First-principles data

In2AlGaN4 [Pm, no. 6] by r2SCAN+rVV10 (remark: doubtful: it includes the strain energy of another functional's geometry) → ΔE_mix vs. Pm InGaN2 and Pm InAlN2 0.508 meV per atom
CdTe, (110) film, about 9 Å thick by DFT (PBE) → cell parameter a 4.664 Å, cell length b 6.595 Å, mean nearest-neighbour distance 2.813 Å, vertical distance between the top and bottom atoms 7.539 Å
aluminum nitride (AlN), (10-10) surface, 8.1 Å film by DFT (PBEsol) → ionisation energy 5.7 eV; vs experiment: AlN (P63mc): ionisation energy = 9.5 eV (air-exposed epitaxial film, unchanged after sputter and anneal, synchrotron ARUPS)
hcp indium [P63/mmc, no. 194], substitutional Nb impurity, 1 in 36 by DFT (PBE) → N(E) within ~0.4 eV of EF 0.565 states/eV per atom